Simulation summary

compound	symmetry	functional	remark	result
monoclinic Eu₂Zn₂P₃ (europium zinc phosphide)	C2/m	DFT-r2SCAN	-	elastic constant (C46) -3.4 GPa
Sr8MgAu2	C2/m	DFT-r2SCAN	elastically unstable	elastic constant (C11) 31.0 GPa; elastic constant (C12) 15.6 GPa; elastic constant (C13) 15.9 GPa; elastic constant (C22) 33.2 GPa; elastic constant (C23) 7.8 GPa; elastic constant (C33) 30.8 GPa